{"compound": "one indium atom on an unsupported 1T-HfSe2 monolayer with two selenium vacancies, one on each side, at the closest possible distance", "method": "RPBE on r2SCAN+rVV10 geometries", "remark": "not checked against measurements; may not be converged; the empty opening is metastable", "activation energy for penetration of the sheet from the site where it lands [eV]": 1.22}
{"compound": "α-aluminum(III) oxide", "system": "N_O–N_O complex, charge +2, spin 1, about C1 symmetry, nucleus: Al with 5 O at 1.79 to 1.98 Å and 1 N at 2.25 Å, 2.25 Å from the atom with the most spin", "method": "r2SCAN on HSE06 geometries", "remark": "the isotropic part lacks core polarization", "isotropic hyperfine parameter a for ²⁷Al [MHz]": 8.70, "²⁷Al anisotropic hyperfine constant b (A∥ = a + 2b) [MHz]": 2.53}
{"compound": "B-ditantalum pentoxide", "space_group": "C2/c, #15", "system": "Pt_Ta", "method": "r2SCAN with HSE06 band edges", "zero-phonon line (ZPL) for electron capture at q = 0 [eV]": 3.22, "Franck–Condon shift for electron capture at charge 0 [eV]": 0.91, "⟨ħω⟩ (e⁻ capture, initial q = 0) [meV]": 68, "Huang–Rhys factor S (lower bound, electron capture, q = 0)": 13.4, "classical barrier for nonradiative electron capture in the 0 charge state [eV]": 1.47, "full width at half maximum of the emission band at 300 K for electron capture at charge 0 [eV]": 0.63}
{"compound": "the reaction BH2OC(CF3)(CHC(CF3)(O))* → BHOC(CF3)(CHC(CF3)(O))* + H* on Ru(0001)", "method": "harmonic transition-state theory on optB88-vdW//rev-vdW-DF2", "remark": "the same calculation in rev-vdW-DF2 missed its lab check on barriers; DFT didn't follow the whole path", "log10 kf(200 °C) in s⁻¹": 11.7, "log10 kf(300 °C) in s⁻¹": 11.8, "log10 kf(400 °C) in s⁻¹": 11.9, "log10 of the backward rate constant in site⁻¹ s⁻¹ at 300 °C and unit coverages": 9.0, "reactive sticking coefficient at 300 °C (log10)": 0.0}